Computed values

## Cp(ads) + O(ads) → cyclo[CCHCHCHCH](ads) + OH(ads) on the Ru(10-15) surface
rev-vdW-DF2 results
remark: not checked against measurements
reaction energy at infinite separation of the adsorbed species: 0.08 eV

## amorphous Al2O3 with 7.2 OH per nm², reaction O-[C4H12NSi]* + WF6 → O-WF5* + [C4H12NSi]F at a full inhibitor layer of bis(dimethylamino)dimethylsilane (bound by SiMe2(NMe2)2 + H* → SiC4H12N* + C2H7N; 1.8 per nm²), 1.11 nm² cell
r2SCAN+rVV10 results
remark: not checked against measurements; one patch of a glass that a learned potential made; the slab has a lower form
reaction energy before product desorption, relative to the separated reactants: -1.16 eV
net reaction energy with reactants and products at infinite separation: -0.58 eV

## YB12 (space group #225), after r2SCAN structural relaxation
DFT-r2SCAN results
specific Sharvin conductance, (001) plane: 0.358 ×10¹⁵ S/m²
specific Sharvin conductance, (110) plane: 0.408 ×10¹⁵ S/m²
specific Sharvin conductance, (111) plane: 0.417 ×10¹⁵ S/m²

## Li2IrIn (space group #216)
r2SCAN + SOC results
remark: not checked against measurements
specific Sharvin conductance, (001) plane: 0.644 ×10¹⁵ S/m²
specific Sharvin conductance, (110) plane: 0.625 ×10¹⁵ S/m²
specific Sharvin conductance, (111) plane: 0.620 ×10¹⁵ S/m²
direction-averaged specific Sharvin conductance: 0.633 ×10¹⁵ S/m²

## Ag (space group #225), Ir_Ag at the ISF on the (111) plane, referenced to the corresponding site in the bulk crystal
RPBE on rescaled r2SCAN geometries (VASP) results
remark: not checked against measurements
segregation energy in a hexagonally stacked layer 1.2 Å from the fault centre: 0.032 eV
site energy at 3.6 Å from the fault center (cubic stacking): 0.014 eV
site energy at 5.9 Å from the fault center (cubic stacking): 0.000 eV

## Pd5GaP (space group #123), after r2SCAN structural relaxation
DFT-HSE06 results
remark: the lattice has imaginary phonons at 295 K in one or more functionals
ρλ along the a axis at constant λ: 44.1 ×10⁻¹⁶ Ω m²
ρ₀λ product along c (constant mean free path approximation): 31.4 ×10⁻¹⁶ Ω m²
resistivity scaling figure of merit ρλ (constant-λ approximation, from orientation-averaged σ): 38.8 ×10⁻¹⁶ Ω m²

## the gas-phase reaction BH2N(CH3)2 → BH2NCH3 + CH3
a collision-limit estimate on CCSD(T)//PBE0-D3(BJ) with Lindemann falloff results
remark: not checked against measurements
log10 of the upper-bound rate coefficient in s⁻¹ (300 °C, 100 Pa N2 buffer gas): -14.2

## a free-standing (001) film of 2 cation layers cut from polar orthorhombic (Pca21) Hf0.5Zr0.5O2, polar axis c, Hf and Zr in alternate planes, 1×2 cell, with 1 × (O²⁻ added on the positive face and O²⁻ taken off on the negative face) per 53 Å² cell, faces named by its polarization as cut
r2SCAN+rVV10 results
remark: not checked against measurements; the film left that phase as it relaxed, and what it became depends on the search
slab energy in excess of the bulk crystal divided by the total area of both surfaces: 1.463 J/m^2
energy with respect to the bulk monoclinic (P21/c) phase: 1246.4 meV per cation
ΔE_vac (P+ surface minus P− surface): 0.00 eV

## octafluorocyclobutane adsorbed on Mo(110), with half a layer of O in threefold hollows (2×1), coverage 0.89 × 10¹⁴ cm⁻², molecular state
r2SCAN+rVV10 results
remark: not checked against measurements
adsorption energy E_ads (negative = exothermic): -0.49 eV

## Mn→Al substitution (Mn in place of Al) at the Σ3 (111)[1-10] symmetric tilt GB in CsCl-structure NiAl, solute coverage of one atom per 0.57 nm²
DFT-PBEsol results
remark: not checked against measurements
segregation energy at the most stable site, relative to a substitutional site in bulk NiAl (negative = favorable segregation): 0.00 eV

## amorphous Hf2Si2O5N2 network, reaction Hf-O + H2O → Hf-OH + H-O of one molecule with one Hf-O bond, one site selected as typical, initial bond length 2.36 Å, attacked Hf linked to 6 O and 1 N, leaving-group O to 3 Hf at 91° and 124° to the bond being broken
PBE0-D3(BJ) on r2SCAN+rVV10 geometries results
remark: not checked against measurements; a learned potential made the glass; the search is unsure in glasses with a metal
ΔE(free molecule + empty glass → pre-reaction complex): -0.26 eV

## bare RuAl (110) substrate, Cl atom (bonded to Al and 2 Ru of the surface; one of 2 alike) of reacted SOCl2 (split into OS (on Al and Ru) and 2 × Cl (on Al and Ru)), surface coverage 1.00 nm⁻²
r2SCAN+rVV10 results
remark: other products may be lower
length of the Cl-Al bond to the substrate: 2.41 Å
min. Cl-Ru bond length (to surface): 2.47 Å
distance from Cl to the farthest surface Ru atom bonded to it: 2.50 Å
vertical position with respect to the top non-H surface atom prior to adsorption: 1.9 Å

## SiFN(CH3)2* ⟶ SiN(CH3)2* + F* at the Si-terminated (011) facet of PtSi (lattice constants b < a < c)
rev-vdW-DF2 results
TS Si···F distance (bond cleavage): 1.76 Å
abs(ν_imag) at the TS, rigid slab: 105 cm-1
net charge on the adsorbate at the saddle point (Bader partitioning): -0.31 e
ZPE correction to Ea,fwd: -0.05 eV

## stepped silicon (001)-(2×1) surface, nonrebonded SB edge structure, all other surface sites capped by H, reaction Si3H8(g) → Si2H5* + SiH3* (dissociative adsorption) at two neighbouring atoms of a step's edge (bare Si and bare Si), 4.73 nm² simulation cell
r2SCAN+rVV10 results
remark: this method missed its lab check on barriers; a spin crossing wasn't calculated
surface reaction barrier from the adsorbed reactant, E_act: 0.59 eV
apparent activation energy (TS relative to the separated reactants): 0.13 eV
energy barrier of the reverse step: 2.60 eV
energetic span of the reaction path (largest rise from any state to a later one): 0.59 eV

## monoclinic (P21/c) ZrO2 with Gd on 6.25% of the cation sites, Ce on 3.12% of the cation sites and compensating vacancies on 1.56% of the O sites, stress-free, one quasi-random Zr29Gd2CeO63 cell
r2SCAN+rVV10 results
mean Bader net atomic charge on gadolinium: 2.20 e
mean Bader net atomic charge on zirconium: 2.68 e
mean Bader net atomic charge on cerium: 2.38 e
mean Bader net atomic charge on oxygen: -1.34 e

## the gas-phase dissociative electron attachment e⁻ + disilazane → SiH3NH⁻ + SiH3
CCSD(T)//ωB97X-D3(BJ) results
remark: not checked against measurements
thermochemical threshold at 0 K: 2.60 eV

## methyl-functionalized amorphous SiO2 (model of SiOCH) with 2.8 Si-CH3/nm² and 1.4 OH/nm², reaction [C5H9N2]* + RuO4 → [C5H9N2]O2RuO2* at a full inhibitor layer of 1,3-dimethylimidazol-2-ylidene (bound by IMe + H* → C5H9N2*; 0.7 per nm²), 1.45 nm² periodic slab model
HSE06-D3(BJ)//r2SCAN+rVV10 results
remark: not checked against measurements; an unconfirmed saddle; one patch of a glass that a learned potential made; the slab may have a lower form
apparent barrier (transition state vs. separated reactants): 0.16 eV
ETS − EIS, with the adsorbed state as initial state (IS): 0.64 eV

## amorphous InGaZnO4, O atom (bonded to 2 In, 1 Ga and 1 Zn; 3.22 Å from the defect) at interstitial H (charge -1; as H on metal; nearest metals Zn at 1.6 Å, Ga at 1.8 Å, Ga at 2.7 Å, In at 3.1 Å and Ga at 3.3 Å)
HSE06 on r2SCAN geometries results
remark: such values missed their lab check; a learned potential made the glass; usually not the lowest form at this charge; the sign means little, as η is near 1
¹⁷O QCC (C_Q): -3.05 MHz

## a-C:H with a hydrogen content of 36 at.% (simulation cell C96H54), reaction C=C + H2O → C(OH)-CH of one molecule with one C=C bond, at one 1.35 Å bond picked for a low transition state, with the attacked C bonded to 3 C, and the double bond's other C to 3 C at angles of 109° and 115° to the bond
r2SCAN+rVV10 results
remark: this method missed its lab check on reaction energies; the glass is a bond-switching model
free energy change of the reaction at 25 °C with every gaseous species at 1 bar: 0.72 eV
free energy change of the reaction at 400 °C with every gaseous species at 1 bar: 1.38 eV
free energy change of the reaction at 900 °C with every gaseous species at 1 bar: 2.22 eV

## H at the coincidence interface of Cu(111) with Ru(0001), one solute atom per 0.72 nm², matched at 13:12 surface cells, rotated by 16.1°, Ru strained by -2.7% and -2.7%
DFT-PBEsol results
remark: not checked against measurements; an idealized interface, with no sites tried inside the Ru
energy change on moving the solute from an interstitial site in bulk Cu to the most stable segregation site: -0.35 eV

## gas-phase reaction Al(N(CH3)2)2Br → Al(N(CH3)2)Br + N(CH3)2
a collision-limit estimate on ωB97M(2)//PBE0-D3(BJ) with Lindemann falloff results
remark: not checked against measurements
log10 of the upper-bound rate coefficient in s⁻¹ (300 °C, 100 Pa N2 buffer gas): -14.8

## gaseous RuS3, name: ruthenium trisulfide
ωB97M-V without VV10//ωB97X-D3(BJ) results
μ: 0.00 D

## β-Si3N4(0001) with surface group densities of 6.0 nm⁻² (OH) and 6.0 nm⁻² (NH), HfCl4 adsorbed on a full inhibitor layer of bis(dimethylamino)dimethylsilane (bound by SiMe2(NMe2)2 + H* → SiC4H12N* + C2H7N; 2.0 per nm²), at a gas pressure of 10 Pa, in a 1.50 nm² simulation cell
transition-state theory on ωB97M-V//r2SCAN+rVV10 results
remark: not checked against measurements; the slab has a lower form; with estimated vibrations
log10 θeq of the intact molecule at 250 °C, neglecting reactions: -4.8

## Na + As system (two neutral atoms in free space), ΔE = E_pair − ΣE_atom, lowest electronic state identified
scalar-relativistic LDA results
remark: not checked against measurements
interatomic potential at 0.2 Å: 6945.8 eV
interatomic potential at 0.25 Å: 4408.4 eV
interatomic potential at 0.3 Å: 2887.8 eV
interatomic potential at 0.35 Å: 1957.1 eV
interatomic potential at 0.4 Å: 1367.4 eV
interatomic potential at 0.45 Å: 983.8 eV

## zero-bias MIM junction of FE Hf0.5Zr0.5O2(111) (Pca2_1) with Ru(0001) on both sides, 6 cation planes thick, ordered alloy, hcp Ru strained to fit the film, abrupt single-domain model, polarization counted from cubic fluorite, with Nb in place of all the outermost cations and 1/2 O added for each outermost cation at its top interface, at the bottom electrode
PBEsol with a finer k-mesh on r2SCAN+rVV10 geometries results
remark: the same calculation in r2SCAN+rVV10 missed its lab check; includes any change in the interface's bonding
electron barrier with polarization pointing away from the electrode minus that with it pointing toward the electrode: -0.10 eV

## amorphous In-Ga-Zn oxide (In:Ga:Zn = 2:1:1), O atom (bonded to 1 In, 1 Ga and 1 Zn; 2.90 Å from the defect) at an O vacancy holding one H (charge +1; as H on metal; the missing O was bonded to 1 In and 2 Ga; nearest metals In at 1.9 Å, Ga at 2.4 Å, Ga at 2.7 Å, Zn at 3.2 Å and Zn at 3.3 Å)
DFT-r2SCAN results
remark: not checked against measurements; a learned potential made the glass; without the cell's charged background, about 0.2 eV higher per unit of positive charge; with the core hole its sign may differ
O 1s binding energy shift without final-state effects, relative to the O average in the defect-free film: -0.59 eV
initial-state O 1s core-level shift (CLS) from the same atom's binding energy in the pristine structure: -0.33 eV

## slab model of the orthorhombic Pca21 ZrO2 (101) surface (free-standing, 8 cation layers), polarization axis c, -3% applied biaxial strain, adsorbate-free, faces identified by their as-cleaved polarity
HSE06 on r2SCAN+rVV10 geometries results
remark: not checked against measurements
relative energy of the identically strained bulk counterpart (unstrained monoclinic P21/c bulk taken as zero): 134.9 meV per cation

## diffusion of the O vacancy along the (100) twin boundary in monoclinic HfO2, net charge +2 e
DFT-r2SCAN results
remark: not checked against measurements; no finite-size charge correction
diffusion barrier along [010]: 0.97 eV
diffusion barrier along [001]: 0.79 eV
excess migration barrier over bulk for the easiest direction: -0.02 eV

## ZrI4 adsorbed on Si-terminated ZrSi2(021) (axes c < a < b)
rev-vdW-DF2 results
remark: some starts fell apart, so it may be short-lived
adsorption-induced change in zero-point energy: 0.01 eV
adsorbate net charge from Bader charge analysis: -0.19 e
adsorption-induced work function change at a coverage of one adsorbate per 0.92 nm²: 0.23 eV
largest harmonic frequency of the adsorbed species: 206 cm-1

## the reaction CH3N(CH3)CH2CNCH3* → CH3NCCH2* + N(CH3)2* on Si-terminated CoSi2(111)
r2SCAN+rVV10//rev-vdW-DF2 results
remark: not checked against measurements
reaction energy at infinite separation of the adsorbed species: -0.61 eV

## equilibrium in water between reactants [TeO(OH)5]⁻ + H4SiO4 and products [TeO(H3SiO4)(OH)4]⁻ + H2O, ligand, in any protonation state: silicate
DLPNO-CCSD(T)/CBS//B3LYP-D4 plus ωB97M-V/SMD solvation with no outer waters results
remark: not checked against measurements, and ωB97M-V/SMD's mean absolute error on binding constants is 8.1 log units
log10(Keq) at T = 25 °C: 2.7

## Cu2SnTe3 (space group #44), r2SCAN cell and atomic positions, with b > c > a
DFT-PBEsol results
remark: without dispersion, so weakly bound layers or chains may lie too far apart; it has a gap, or nearly one, in some functional, so may be no metal
ρλ along the a axis at constant λ: 99.2 ×10⁻¹⁶ Ω m²
product of bulk resistivity and electron mean free path for current along b, with constant mean free path: 223 ×10⁻¹⁶ Ω m²
ρ₀λ product along c (constant mean free path approximation): 141 ×10⁻¹⁶ Ω m²
resistivity scaling figure of merit ρλ (constant-λ approximation, from orientation-averaged σ): 139 ×10⁻¹⁶ Ω m²